Simulation summary

compound	system	method	remark	decadic logarithm of the rate coefficient in s⁻¹ for reaction out of the adsorbed state at 250 °C
amorphous Si3N4, surface groups: 4.3 NH2/nm² + 4.3 NH/nm²	reaction [C6H5S]* + Mo(CO)6 → [C6H5S]Mo(CO)5* + CO at a full inhibitor layer of benzenethiol (bound by PhSH + NH2* → C6H5S* + NH3; 3.4 per nm²), less one molecule per cell,, 1.16 nm² cell, gas at 10 Pa	transition-state theory on rev-vdW-DF2//r2SCAN+rVV10	not checked against measurements; from a constrained structure, not a true saddle; its edge-sharing tetrahedra may be unusually reactive; one patch of a glass that a learned potential made; the slab has a lower form; with estimated vibrations	-10.5
amorphous SiO2 with 4.1×10¹⁴ OH/cm²	reaction O-[C3H9Si]* + InCp → O-In* + [C3H9Si]C5H5 (InCp = (cyclopentadienyl)indium) at a full inhibitor layer of (dimethylamino)trimethylsilane (bound by SiMe3(NMe2) + H* → SiC3H9* + C2H7N; 2.8 per nm²), less one molecule per cell,, 1.45 nm² cell, gas at 10 Pa	transition-state theory on rev-vdW-DF2//r2SCAN+rVV10	not checked against measurements; one patch of a glass that a learned potential made; the slab has a lower form; with estimated vibrations	-11.5
amorphous Al2O3 with 7.2×10¹⁴ OH/cm²	reaction O-H* + Ru(tmm)(CO)3 → O-Ru(CO)3(tmm·H)* (Ru(tmm)(CO)3 = tricarbonyl(trimethylenemethane)ruthenium) at a full inhibitor layer of bis(dimethylamino)dimethylsilane (bound by SiMe2(NMe2)2 + H* → SiC4H12N* + C2H7N; 1.8 per nm²), 1.11 nm² cell, gas at 10 Pa	transition-state theory on rev-vdW-DF2//r2SCAN+rVV10	not checked against measurements; an unconfirmed saddle; one patch of a glass that a learned potential made; the slab has a lower form; with estimated vibrations	-3.1
amorphous HfO2 with 6.7×10¹⁴ OH/cm²	reaction [C4H9S]* + HfCp2Me2 → Me* + [C4H9S]Hf(C5H5)2Me (HfCp2Me2 = bis(cyclopentadienyl)dimethylhafnium) at a full inhibitor layer of butanethiol (bound by BuSH + OH* → C4H9S* + H2O; 3.3 per nm²), less one molecule per cell,, 1.19 nm² cell, gas at 10 Pa	transition-state theory on HSE06-D3(BJ)//r2SCAN+rVV10	not checked against measurements; an unconfirmed saddle; one patch of a glass that a learned potential made; with estimated vibrations	0.2
clean Ru(0001) surface	reaction Hf(NMe2)4 → Hf(NMe2)3* + NMe2* (Hf(NMe2)4 = tetrakis(dimethylamido)hafnium) at a full inhibitor layer of 1-hexyne (bound by BuCCH → C6H9* + ½ H2; 6.3 per nm²), less one molecule per cell,, 1.57 nm² cell, gas at 10 Pa	transition-state theory on rev-vdW-DF2//r2SCAN+rVV10	not checked against measurements; from a constrained structure, not a true saddle; with estimated vibrations	-50.0
clean W(110) surface	reaction HfCl4 → HfCl3* + Cl* at a full inhibitor layer of butyl(dimethylamino)dimethylsilane (bound by SiMe2(nBu)(NMe2) → SiC8H20N* + ½ H2; 2.0 per nm²), less one molecule per cell,, 1.48 nm² cell, gas at 10 Pa	transition-state theory on rev-vdW-DF2//r2SCAN+rVV10	not checked against measurements; from a constrained structure, not a true saddle; the rate leaves out the wait in a deeper state, so may be far too fast; the top may be a constrained point on the way into the layer; with estimated vibrations	10.4